Simulation summary

rhombohedral Ga2AuLa in R-3m, ε_biax = +3% in the (0001) plane, all other strains zero / r2SCAN+SOC / D(E) averaged from about 0.2 eV below to about 0.2 eV above EF: 0.415 states/eV per atom / average vF: 5.970 10⁵ m/s / strain-induced change in total energy: 26.07 meV/atom / average in-plane normal stress (+ tensile, − compressive): 5.872 GPa
rhombohedral AlCuTe2 in R3m, uniaxial strain ∥ [1-100]: +1.5% / r2SCAN+D3(BJ) / D(E) averaged from about 0.2 eV below to about 0.2 eV above EF: 0.058 states/eV per atom